Calculated properties

| Crystal | Symmetry | Case | Theory | Remark | Result |
|---|---|---|---|---|---|
| ZnCd$_{4}$S$_{2}$Se$_{3}$ | Imm2 | (100)-oriented surface, 8.3 Å film | PBEsol | - | CBM depth below vacuum 4.3 eV |
| Ti$_{2}$GeO$_{6}$ | C222 | - | PBEsol | - | avg. distance from Ge to its 4 NNs 1.743 Å |
| ordered ZrSe$_{0.75}$S$_{1.25}$ | P1 | - | r2SCAN | - | crystal density 4.808 g/cm^3; average nearest-neighbor distance ⟨d$_{NN}$⟩ 2.586 Å; length of lattice vector a 6.277 Å; b-axis lattice constant 6.517 Å; c lattice constant 6.527 Å; avg. distance from S to its 3 NNs 2.629 Å |
| AlInO$_{3}$ | R3c | Ge-on-Al substitution, 1 in 8 | PBEsol+D3(BJ) | doubtful: it includes the strain energy of another functional's geometry | ΔE$_{sub}$ 5.1 eV |
| ScGaO3 | Pnma | (100) surface, 8.1 Å film | PBE | - | computed E$_{g}$ 2.4 eV |
| SiGe7 | R3 | - | revTPSS | - | average DOS within approximately ±0.4 eV of the Fermi level 0.196 states/eV per atom |
| ZrN | P6$_{3}$/mmc | (10$\bar{1}$0)-oriented surface, 10.9 Å film | LDA | - | average nearest-neighbor distance ⟨d$_{NN}$⟩ 2.220 Å; film thickness (nucleus to nucleus) 9.554 Å; closest atom–atom distance 2.177 Å |
| CuPt-ordered GaP$_{0.5}$As$_{0.5}$ | R3m | Si-on-Ga substitution (next to 1 As and 3 P), 25% Si | PBE | - | computed HOMO-LUMO energy gap ΔE$_{HL}$ 0.000 eV |